First-principles data

crystal & space group & theory & formation energy [eV/atom] \\
\hline
LiMn$_{2}$SbO$_{6}$ & R3 & r2SCAN meta-GGA & -1.9 \\
Cs$_{2}$CuVS$_{4}$ & Fddd & r²SCAN+rVV10 & -1.3 \\
Rb$_{2}$Ti$_{3}$F$_{14}$ & P321 & r²SCAN+U & -3.5 \\
La$_{2}$HfO$_{5}$ & P2$_{1}$/m & DFT (PBE) & -3.5 \\
CsCo$_{2}$O$_{4}$ & I-4 & r²SCAN+U & -1.2 \\
YTa$_{3}$C$_{4}$ & P4/mmm & r2SCAN meta-GGA & -0.5 \\
TaTc$_{2}$Si & Fm-3m & r2SCAN meta-GGA & -0.5 \\
Mn$_{3}$FeBeB$_{3}$ & Pm & r2SCAN meta-GGA & -0.3 \\
SrPdHfTe3 & Cmcm & r²SCAN+rVV10 & -1.1 \\
KYbLuF$_{6}$ & P-6 & r2SCAN meta-GGA & -4.0 \\
SiH$_{3}$I & P2$_{1}$/c & r²SCAN+D4 & -0.1 \\
MnNi$_{4}$Pt & Amm2 & r2SCAN meta-GGA & -0.2 \\